According to HSE06, interstitial Ni in wurtzite GaN (P63mc) (charge +1, spin 1/2, about Cs symmetry, nucleus: Ni with 3 N at 1.92 to 1.98 Å and 6 Ga at 2.31 to 2.46 Å, part of the defect and with the most spin) (remark: not checked against measurements) has a CQ(⁶¹Ni) of -58.7 MHz and a η_EFG of 0.05.

At the PBEsol on HSE06 geometries level, a Ni dopant on an In site (Ni_{In}) in bixbyite In₂O₃ (charge -1, spin 1, on the In site with 6 O at a mean 2.18 Å, about S6 symmetry, nucleus: Ni with 6 O at 2.15 Å, part of the defect and with the most spin) (remark: not checked against measurements) shows a CQ(⁶¹Ni) of 2.77 MHz.

At the r2SCAN on HSE06 geometries level, a Ni dopant on a Hf site (Ni_{Hf}) in monoclinic HfO₂ (charge -1, spin 1/2, about C1 symmetry, nucleus: Ni with 6 O at 1.86 to 2.22 Å, part of the defect and with the most spin) (remark: not checked against measurements; the ground state is unsure) shows a CQ(⁶¹Ni) of -33.2 MHz.

At the PBEsol on HSE06 geometries level, the Ni interstitial (Niᵢ) in 4H-SiC (4H polytype, charge +2, spin 1, about C3v symmetry, nucleus: Ni with 6 C at 2.08 to 2.26 Å and 6 Si at 2.15 to 2.56 Å, part of the defect and with the most spin) (remark: not checked against measurements) shows a CQ(⁶¹Ni) of -1.08 MHz.

At the DD-PBE0 on HSE06 geometries level, a substitutional Ni dopant (Ni_{Si}) in Si (charge -1, spin 1/2, about Cs symmetry, nucleus: Ni with 4 Si at 2.23 to 2.27 Å, part of the defect and with the most spin) (remark: not checked against measurements; not the lowest state that a search found; the ground state is unsure) shows a CQ(⁶¹Ni) of -35.4 MHz.